Computed values

[rev-vdW-DF2] reaction Ru(CH2CHCHCH2)(PhEt)* → Ru(CH2CHCCH2)(PhEt)* + H* on Ru(10-15) precovered with 5.9 O per nm², 1.69 nm² cell, PhEt: ethylbenzene (remark: this method missed its lab check on clean surfaces' barriers; the layer rearranges into a higher form than its reference, and a lower one may exist; the search may have missed a lower arrangement of the layer): E_TS − E_IS, with the adsorbed reactant as initial state = 0.79 eV, E_TS − E(gas-phase reactant) = -2.16 eV
[HSE06-D3(BJ)//r²SCAN+rVV10] a-SiO2 at a surface coverage of 4.1 OH/nm², reaction O-H* + O-Ga(NMe2)2* → (O)2Ga(NMe2)* + HNMe2 (later ligand exchange; following O-H* + Ga(NMe2)3 → O-Ga(NMe2)2* + HNMe2; the grafted Ga is bonded to one O and one OH of the surface), lateral cell size 1.45 nm² (remark: not checked against measurements; one patch of a glass that a learned potential made; the starting surface has a lower form): energy of reaction including desorption of the gaseous product = 2.29 eV, reaction energy at the most stable site found, to the separated products = 0.42 eV, reaction energy excluding product desorption = -0.12 eV, E_des of the gas-phase product = 2.41 eV
[r2SCAN] hexagonal zirconium diboride (ZrB2) (#191), Sb_{i} diffusion (remark: not checked against measurements; may not be converged with the cell's size): solution energy at the highest saddle point, relative to bulk Sb = 16.06 eV
[RPBE on rescaled rev-vdW-DF2 geometries] outward diffusion of oxygen at the Ru/Si-terminated CsCl-type RuSi(110) surface, least tightly bound of 7 adsorbed O per cell (9.6 per nm²), returning to its most stable surface site from its most stable site up to 2.15 Å below, with the others kept on the surface (remark: not checked against measurements; the layer reconstructs the surface, and other reconstructions may be lower; a whole plane shifted sideways, so it may depend on the slab's size; metastable, as a structure with another adatom moved lies lower; the saddle leads to a state with another adatom moved; not the effective barrier, as the route passes a lower minimum that would trap the atom): energy of the saddle point relative to the starting site, without zero-point energy = 0.09 eV
[HSE06] cubic boron nitride, Mn-for-B substitution, total magnetization (μB): 1 for q = +1, 2 for q = 0, metastable minimum for q = 0 (remark: a lower electronic state was found; such energies were too low in their lab check): vertical photoluminescence energy for electron capture at charge +1 = 2.85 eV, vertical photoionization energy for electron emission from charge state 0 = 4.16 eV, vertical emission energy for radiative hole capture at charge state 0 = 1.63 eV, Franck-Condon photoionization energy for hole release from charge +1 = 2.93 eV
[ωB97M-V//r²SCAN+rVV10] fluorinated monoclinic HfO2(-111), with 18.3 F per nm², reaction Hf* + 4 F* + H2(g) → Hf vacancy + HfHF3(g) + HF(g) at a top Hf atom (originally bonded to 6 F; already out on the surface, 6.3 Å from its lattice site), in a rebuilt form of the surface, 1.31 nm² cell (remark: r2SCAN+rVV10 missed its lab check on which materials etch; the surface has many rebuilt forms, and lower ones may exist; the surface is metastable, as it has a lower form): overall reaction energy per atom removed = 4.59 eV
[LAK on r²SCAN geometries] amorphous In-Ga-Zn oxide (In:Ga:Zn = 5:1:3), In atom (bonded to 5 O; 3.93 Å from the defect) at an O vacancy holding one H (charge -1; as H on metal; the missing O was bonded to 3 In and 1 Zn; nearest metals In at 2.0 Å, In at 2.0 Å, Zn at 2.3 Å, In at 2.5 Å and In at 3.7 Å) (remark: such values missed their lab check, which had only other elements; a learned potential made the glass; it may ionize in a larger cell; metals trap two of the electrons, and in HSE06 such forms are almost never as stable as charge +1): C_Q (e²qQ/h) of ¹¹⁵In = 252 MHz
[r²SCAN+rVV10 with spin–orbit coupling] substitutional Si on the Se site in freestanding 1T-SnSe2 monolayer (remark: one charge is never the lowest in HSE06 (negative U); such values missed their lab check): transition level ε(-1/-2) measured from the VBM = 1.77 eV, transition level ε(-1/-2) measured down from the CBM = -0.70 eV, absolute (-1/-2) transition level (vacuum level = 0) = -4.52 eV